hexagonal beryllium (Be) (space group P6$_3$/mmc)
functional: r²SCAN+rVV10
calculated density: 1.90 g/cm3
cohesive energy (E$_{coh}$): 3.89 eV/atom
density of states at the Fermi level: 0.056 per eV per atom
experiment: density = 1.848 g/cm³ (α, hexagonal, 293 K), cohesive energy = 3.33 eV per atom (sublimation energy)

B20 cobalt monogermanide (100) surface (space group P2$_1$3), non-spin-polarized
functional: r²SCAN
electron work function: 4.5 eV

tetragonal Ag$_6$TlTe$_2$ (001) surface (space group P4/mmm)
functional: r²SCAN
surface energy γ: 0.1 J m-2

cubic Ti$_2$CrPd (space group Fm$\bar{3}$m)
functional: r²SCAN
calculated density: 7.28 g/cm3
E$_{hull}$ (compound itself excluded from the hull): 158 meV atom⁻¹
cohesive energy (E$_{coh}$): 4.42 eV/atom
density of states at the Fermi level: 0.43 per eV per atom

cubic TiW$_3$ (space group Fm$\bar{3}$m), Ni interstitial defect (Ni$_{\mathrm{i}}$)
functional: r²SCAN
remark: with the framework broken
binding energy of a single interstitial Ni atom: -4.98 eV

tetragonal lithium scandate (LiScO$_2$) (space group I4$_1$/amd)
functional: HSE
magnetization M: 0.0 μ_B/atom

monoclinic AcSBr (space group P2$_1$/c)
functional: r²SCAN+rVV10
volume per atom: 33 Å³/atom

Sc2CO (space group R-3m)
functional: GGA-PBEsol
volume per atom: 12 Å³/atom

AgCuIn2Te2S2 (space group C2)
functional: r²SCAN+rVV10
calculated density: 5.59 g/cm3
E$_{hull}$ (compound itself excluded from the hull): 59 meV atom⁻¹
cohesive energy (E$_{coh}$): 3.39 eV/atom

hexagonal Sc$_2$SbTe (space group P6$_3$/mmc)
functional: r²SCAN+rVV10
magnetization M: 0.0 μ_B/atom

cubic Gd$_3$Ga (space group Pm$\bar{3}$m)
functional: r²SCAN
E$_{form}$: -0.3 eV/atom

Pt2S3 (space group Pmmn), (001) surface
functional: r²SCAN
O adsorption energy (r2SCAN): 1.53 eV
OH adsorption energy (r2SCAN): 1.93 eV
difference in adsorption energy (O minus OH) at the r2SCAN level: -0.40 eV

tetragonal Mg$_{14}$AgAl (space group P4/mmm)
functional: r²SCAN
volume per atom: 21 Å³/atom

monoclinic Li$_3$ReN$_3$ (space group P2$_1$/c)
functional: r²SCAN
E$_{form}$: -0.7 eV/atom

hexagonal TcRu (space group P$\bar{6}$m2)
functional: r²SCAN
calculated density: 11.95 g/cm3
E$_{hull}$ (compound itself excluded from the hull): 15 meV atom⁻¹
cohesive energy (E$_{coh}$): 6.34 eV/atom
density of states at the Fermi level: 0.83 per eV per atom

ZnSc4N3 (space group P63/mmc), neutral Zn vacancy
functional: r²SCAN
change in net spin moment caused by a single vacancy: -1.49 Bohr magnetons

tetragonal LiSmS$_2$ (001) surface (space group I4$_1$/amd)
functional: r²SCAN
surface energy γ: 0.5 J m-2

rhombohedral BaCu$_4$Ge$_2$ (space group R$\bar{3}$m)
functional: r²SCAN
volume per atom: 18 Å³/atom

monoclinic Sn$_2$Te$_5$ (112) surface (space group C2/m)
functional: r²SCAN
surface energy γ: 0.2 J m-2

Gd2WO6 (space group P212121)
functional: r²SCAN
volume per atom: 13 Å³/atom

cubic Mg$_{15}$PtS$_{16}$ (space group Im$\bar{3}$m)
functional: r²SCANh
magnetization M: 0.0 μ_B/atom

MgPt5Ge (space group P4/mmm), neutral Pt vacancy
functional: r²SCAN with the RPA's correction
RPA-corrected platinum vacancy formation energy: 1.46 eV

tetragonal CrTiSbO$_6$ (space group P4$_2$nm)
functional: r²SCAN+U
volume per atom: 11 Å³/atom

SnSb4Se8 (space group F-43m)
functional: r²SCAN+rVV10
volume per atom: 31 Å³/atom

rhombohedral Pd$_3$PtAl$_3$Si (01$\bar{1}$2) surface (space group R3)
functional: r²SCAN
surface energy γ: 1.6 J m-2

monoclinic AlWO$_4$ (space group C2/m)
functional: r²SCAN+U
E$_{form}$: -2.7 eV/atom

tetragonal Zn$_2$GaPN$_4$ (space group I$\bar{4}$), neutral vacant Ga site (VGa), μ_Ga at the Ga-rich limit
functional: r²SCAN
energy of formation: 7.0 eV

MnP-type platinum monogermanide (101) surface (space group Pnma)
functional: r²SCAN+rVV10
surface energy γ: 1.4 J m-2

monoclinic Cu$_2$CdGeTe$_2$S$_2$ (space group C2)
functional: HSE06 with spin-orbit coupling where it matters, averaged at 300 K, over all directions
average hole effective mass (HSE06): 0.45 mₑ

orthorhombic CsYCdSe$_3$ (011) surface (space group Cmcm)
functional: r²SCAN
surface energy γ: 0.4 J m-2

La2AsS (space group R-3m)
functional: r²SCAN+rVV10
magnetization M: 0.0 μ_B/atom

Hf5Si3N (space group P63/mcm), (0001) surface
functional: r²SCAN
surface energy γ: 2.2 J m-2